Crystal & Symmetry & Case & Theory & Remark & Result \\
\hline
TaCo2Ni & P4/mmm & neutral Ta-on-Ni antisite defect, 32-atom supercell, referenced to the pure elements & DFT-r2SCAN & - & defect formation enthalpy ΔH_f 2.05 eV \\
YAuBi2 & P4/nmm & (100) face, film thickness 9.2 Å & DFT-HSE06 & doubtful & electronic DOS in a window of about ±0.2 eV centered on the Fermi energy 0.403 states/eV per atom \\
Co2Ge3 & C2/c & - & MACE-MPA-0 (machine-learned potential) & without LO-TO splitting & ω_max(Γ) 283 cm⁻¹ \\
Hf2Ta5MoC6 & P1 & neutral Hf vacancy (site 1 of 2), 28-atom cell, from the pure elements & MS-B86bl & doubtful: it includes the strain energy of another functional's geometry & defect formation enthalpy ΔH_f 4.71 eV \\